DFT results

Compound	Symmetry	Method	Result
AgH4Te	C2/m	r2SCAN+rVV10	hole density of states mass 0.84 m_e; effective density of valence states at 300 K 1.9e+19 per cm³; distance to the next valence band 0.55 eV
NbS3	P21/c	r2SCAN+rVV10	hole density of states mass 5.5 m_e; effective density of valence states at 300 K 3.2e+20 per cm³; distance to the next valence band 0.00 eV
CdIBr2	P-1	r2SCAN+rVV10	hole density of states mass 3.4 m_e; effective density of valence states at 300 K 1.6e+20 per cm³; distance to the next valence band 0.37 eV
CoPdBr4	C2/c	r2SCAN+U+rVV10	hole density of states mass 7.1 m_e; effective density of valence states at 300 K 4.7e+20 per cm³; distance to the next valence band of its spin 0.01 eV
HoICl2	C2/m	r2SCAN+rVV10	hole density of states mass 11 m_e; effective density of valence states at 300 K 9.7e+20 per cm³; distance to the next valence band 0.02 eV
Mg(NH3)(H5BN)2	P21/c	r2SCAN+rVV10	hole density of states mass 7.3 m_e; effective density of valence states at 300 K 5e+20 per cm³; distance to the next valence band 0.00 eV
SrPbI4	P2/m	r2SCAN+rVV10	hole density of states mass 2.6 m_e; effective density of valence states at 300 K 1.1e+20 per cm³; distance to the next valence band 0.31 eV
C2H5N3NaO4PS	P-1	r2SCAN+rVV10	hole density of states mass 17 m_e; effective density of valence states at 300 K 1.7e+21 per cm³; distance to the next valence band 0.03 eV
In(HF2)F2	C2/c	r2SCAN+rVV10	hole density of states mass 16 m_e; effective density of valence states at 300 K 1.7e+21 per cm³; distance to the next valence band 0.00 eV
C7H3NO4Pb	P21/c	r2SCAN+rVV10	hole density of states mass 7.8 m_e; effective density of valence states at 300 K 5.5e+20 per cm³; distance to the next valence band 0.00 eV
InSbSe	Cm	r2SCAN+rVV10	hole density of states mass 1.4 m_e; effective density of valence states at 300 K 4.1e+19 per cm³; distance to the next valence band 0.48 eV
YBrCl2	C2/m	r2SCAN+rVV10	hole density of states mass 2.2 m_e; effective density of valence states at 300 K 8e+19 per cm³; distance to the next valence band 0.05 eV
MgVCl4	P2/m	r2SCAN+U+rVV10	hole density of states mass 24 m_e; effective density of valence states at 300 K 2.9e+21 per cm³; distance to the next valence band of its spin 0.00 eV
SnP2O6	P21/c	r2SCAN+rVV10	hole density of states mass 7.0 m_e; effective density of valence states at 300 K 4.6e+20 per cm³; distance to the next valence band 0.00 eV
livingstonite HgSb4S8	-	r2SCAN+rVV10	hole density of states mass 1.5 m_e; effective density of valence states at 300 K 4.6e+19 per cm³; distance to the next valence band 0.00 eV
LiMnInCl4	P21/m	r2SCAN+U+rVV10	hole density of states mass 4.8 m_e; effective density of valence states at 300 K 2.6e+20 per cm³; distance to the next valence band of its spin 0.00 eV
C22H24Er2O16	P-1	r2SCAN+rVV10	hole density of states mass 6.2 m_e; effective density of valence states at 300 K 3.9e+20 per cm³; distance to the next valence band 0.12 eV
AlSbSe3	Cmc21	r2SCAN+rVV10	hole density of states mass 2.5 m_e; effective density of valence states at 300 K 1e+20 per cm³; distance to the next valence band 0.18 eV
ZrS2I2	P-1	r2SCAN+rVV10	hole density of states mass 4.0 m_e; effective density of valence states at 300 K 2e+20 per cm³; distance to the next valence band 0.27 eV
BiRhCl6	C2	r2SCAN+rVV10	hole density of states mass 3.5 m_e; effective density of valence states at 300 K 1.7e+20 per cm³; distance to the next valence band 0.42 eV
PdGeS3	Cmc21	r2SCAN+rVV10	hole density of states mass 1.5 m_e; effective density of valence states at 300 K 4.6e+19 per cm³; distance to the next valence band 0.52 eV
ScPSe3S	P-1	r2SCAN+rVV10	hole density of states mass 2.3 m_e; effective density of valence states at 300 K 8.7e+19 per cm³; distance to the next valence band 0.05 eV
β-PtI2	-	r2SCAN+rVV10	hole density of states mass 4.6 m_e; effective density of valence states at 300 K 2.4e+20 per cm³; distance to the next valence band 0.00 eV
Tl2PbSnF6	P1	r²SCAN	hole density of states mass 2.3 m_e; effective density of valence states at 300 K 8.5e+19 per cm³; distance to the next valence band 1.24 eV